Within CCSD(T)//ωB97X-D3(BJ), the reaction IrOF(g) → IrF(g) + O(g) (remark: not checked against measurements; some of this molecule's thresholds have a large triples correction; includes a large, rough spin-orbit shift) is found to have a BDE(0 K) of 6.12 eV.
Within r²SCAN+rVV10, a free-standing (100) film of 6 cation layers cut from antipolar orthorhombic (Pbca) Hf0.5Zr0.5O2 (indexed on a 10.0 × 5.2 × 5.1 Å cell, Hf and Zr in alternate planes, with 2 H2O taken up on each face per 27 Å² cell) (remark: not checked against measurements; sensitive to the arrangement of H; the k-mesh can miss a band edge) is found to have a mean IE of the two faces of 7.23 eV, an EA (average of both surfaces) of 2.75 eV and a calculated VBM–CBM gap (counting any surface states) of 4.5 eV.